{"compound": "uncovered (111) face of CoSi2 with a terminal silicon–cobalt–silicon trilayer", "system": "surface Co atom (bonded to 7 Si, and to Si of the adsorbate; 0.5 Å below the adsorbate-free surface's top heavy atom) beside reacted SiH3(NEt2) (split into C4H12NSi (on Co and Si) and H (on Co and Si)), θ = 0.91 nm⁻²", "method": "r2SCAN ΔSCF on r2SCAN+rVV10 geometries", "remark": "its lab check passed, but had no case like this; other products may be lower", "cobalt 2p3/2 core-electron binding energy shift (ΔCEBE) from the same level in the substrate [eV]": 0.22, "initial-state component of the Co 2p3/2 binding energy shift with respect to the substrate line [eV]": 0.26, "final-state component of the Co 2p3/2 CLS (referenced to the substrate line) [eV]": -0.04}
{"compound": "bare Co(0001)", "system": "surface Co atom (bonded to H and 9 Co; level with the adsorbate-free surface's top heavy atom; one of 2 alike) beside reacted SiH(NMe2)3 (split into C6H18N3Si (on Co) and H (on Co)), coverage 1.19 per nm²", "method": "RPBE ΔSCF on r2SCAN+rVV10 geometries", "remark": "its lab check passed, but had no case like this; other products may be lower; about the mean of a spin-split line", "cobalt 2p3/2 core-electron binding energy shift (ΔCEBE) from the same level in the substrate [eV]": -0.15}
{"compound": "F-covered Si(100)-p(2×1) with all dimers doubly occupied (one F per dimer Si)", "system": "Co atom (in C7H5CoO2; bonded to 7 C) of reacted CoCp(CO)2 (inserted into a surface Si-Si bond), θ = 0.85 nm⁻²", "method": "r2SCAN ΔSCF on r2SCAN+rVV10 geometries", "remark": "not checked against measurements; other products may be lower; less sure for a transition metal in a compound", "core-level Co 2p3/2 binding-energy shift (relative to Co bonded to 7 C in gaseous CoCp(CO)2) [eV]": -0.53, "initial-state part of the Co 2p3/2 shift (relative to Co bonded to 7 C in gaseous CoCp(CO)2) [eV]": 1.42, "final-state (screening) part of the Co 2p3/2 shift (relative to Co bonded to 7 C in gaseous CoCp(CO)2) [eV]": -1.95}
{"compound": "Ir(111)-(2×2) with 0.25 ML of O in fcc sites", "system": "Co atom (in C10H10Co2O4; bonded to 3 C and Co, and to 4 Ir of the surface) of reacted dicobalt hexacarbonyl tert-butylacetylene (split into C10H10Co2O4 (on Ir), CO (on Ir and O) and CO2 (with O from the slab, with no bond to the surface)), θ = 0.98 nm⁻²", "method": "r2SCAN ΔSCF on r2SCAN+rVV10 geometries", "remark": "not checked against measurements; other products may be lower; less sure for a transition metal in a compound", "core-level Co 2p3/2 binding-energy shift (relative to Co bonded to 5 C and Co in gaseous CCTBA, after adding the adsorbate-free surface's work function) [eV]": -2.22, "initial-state part of the Co 2p3/2 shift (relative to Co bonded to 5 C and Co in gaseous CCTBA, after adding the adsorbate-free surface's work function) [eV]": 0.03, "final-state (screening) part of the Co 2p3/2 shift (relative to Co bonded to 5 C and Co in gaseous CCTBA, after adding the adsorbate-free surface's work function) [eV]": -2.25}
{"compound": "Mo(110) slab with a p(2×1) array of O adatoms in threefold-coordinated hollows (½ monolayer)", "system": "Co atom (bonded to 7 C) of intact adsorbed CoCp(CO)2, θ = 0.89 nm⁻²", "method": "r2SCAN ΔSCF on r2SCAN+rVV10 geometries", "remark": "not checked against measurements; less sure for a transition metal in a compound", "core-level Co 2p3/2 binding-energy shift (relative to Co bonded to 7 C in gaseous CoCp(CO)2, after adding the adsorbate-free surface's work function) [eV]": -2.14, "initial-state part of the Co 2p3/2 shift (relative to Co bonded to 7 C in gaseous CoCp(CO)2, after adding the adsorbate-free surface's work function) [eV]": 1.09, "final-state (screening) part of the Co 2p3/2 shift (relative to Co bonded to 7 C in gaseous CoCp(CO)2, after adding the adsorbate-free surface's work function) [eV]": -3.23}
{"compound": "H/Ru(0001) (1 ML, fcc hollow)", "system": "Co atom (in C3H2CoNO4; bonded to H, 3 C and N, and to Ru of the surface) of reacted Co(CO)3(NO) (turned into C3HCoNO4 (with H from the slab, on H and Ru)), θ = 0.99 nm⁻²", "method": "PBEsol ΔSCF on r2SCAN+rVV10 geometries", "remark": "not checked against measurements; other products may be lower; less sure for a transition metal in a compound", "EB(Co 2p3/2) + φ(adsorbate-free surface) − EB(Co 2p3/2 of gaseous Co(CO)3(NO), site bonded to N and 3 C) [eV]": -2.59}
{"compound": "dehydrated amorphous SiO2 with strained, exposed Si sites and 1.4 free OH/nm²", "system": "Co atom (in C7H5CoO2; bonded to 7 C, and to Si of the surface) of reacted CoCp(CO)2 (inserted into a surface Si-O bond), θ = 0.69 nm⁻²", "method": "r2SCAN ΔSCF on r2SCAN+rVV10 geometries", "remark": "not checked against measurements; one small patch, and a learned potential made the glass; the surface is metastable, as it has a lower form; other products may be lower; less sure for a transition metal in a compound", "core-level Co 2p3/2 binding-energy shift (relative to Co bonded to 7 C in gaseous CoCp(CO)2) [eV]": 0.53, "initial-state part of the Co 2p3/2 shift (relative to Co bonded to 7 C in gaseous CoCp(CO)2) [eV]": 1.52, "final-state (screening) part of the Co 2p3/2 shift (relative to Co bonded to 7 C in gaseous CoCp(CO)2) [eV]": -0.99}